First-principles data

V-Fe-Al compound V2Fe3Al (space group P4/mmm) by PBEsol → minimum optical phonon frequency ω_min at the Γ point (imaginary modes negative) 147.7 1/cm
InGeSb (space group R3m) by r2SCAN → minimum optical phonon frequency ω_min at the Γ point (imaginary modes negative) 39.50 1/cm
C20H8N2S4 (space group P21), at 4.5 GPa by PET-OMAD-S+D3(BJ) (machine-learned potential) → minimum optical phonon frequency ω_min at the Γ point (imaginary modes negative) 15.31 1/cm
HT-TiPtGe (space group Pnma) by PET-OMat-S (machine-learned potential) → minimum optical phonon frequency ω_min at the Γ point (imaginary modes negative) 58.92 1/cm
Cu-Ag-Zn compound CuAg4Zn4 (space group I4/mmm) by PBEsol → minimum optical phonon frequency ω_min at the Γ point (imaginary modes negative) 74.97 1/cm
V-Cr-Rh compound VCrRh10 (space group Imm2) by SevenNet-0 (machine-learned potential) → minimum optical phonon frequency ω_min at the Γ point (imaginary modes negative) 88.51 1/cm
ZnSn2Se3 (space group Immm) by PET-OMat-S (machine-learned potential) → minimum optical phonon frequency ω_min at the Γ point (imaginary modes negative) -91.44 1/cm
Sr-Ag-Sn compound SrAg4Sn (space group F-43m) by PET-OMAD-S (machine-learned potential) → minimum optical phonon frequency ω_min at the Γ point (imaginary modes negative) 39.96 1/cm